crystal & symmetry & method & result \\
\hline
CsFeHfS$_3$ & No. 2 & DFT (r2SCAN) & 5p orbital population per Cs atom (occupied states) 6.0; normalized first moment of the occupied Cs 5p projected density of states about the VBM -9.57 eV; 3d orbital population per Fe atom (occupied states) 6.6; normalized first moment of the occupied Fe 3d projected density of states about the VBM -2.61 eV; 5d orbital population per Hf atom (occupied states) 2.7; 3p orbital population per S atom (occupied states) 4.8 \\
BiSb$_3$Te$_6$ & No. 166 & r2SCAN+rVV10 & 6s orbital population per Bi atom (occupied states) 2.0; normalized first moment of the occupied Bi 6s projected density of states about the VBM -11.20 eV; 6p orbital population per Bi atom (occupied states) 2.6; 5s orbital population per Sb atom (occupied states) 1.9; normalized first moment of the occupied Sb 5s projected density of states about the VBM -9.11 eV; 5p orbital population per Sb atom (occupied states) 2.8 \\
C3H3NOS2 & P21/c & r2SCAN+rVV10 & 2p orbital population per N atom (occupied states) 3.7; normalized first moment of the occupied N 2p projected density of states about the VBM -6.75 eV; 3p orbital population per S atom (occupied states) 4.0; normalized first moment of the occupied S 3p projected density of states about the VBM -2.15 eV \\
Mg$_2$CuAu & No. 225 & DFT (r2SCAN) & 3d orbital population per Cu atom (occupied states) 9.9; copper 3d band centre (filled states only, Fermi level at zero) -3.02 eV; 5d orbital population per Au atom (occupied states) 9.8; gold 5d band centre (filled states only, Fermi level at zero) -5.33 eV \\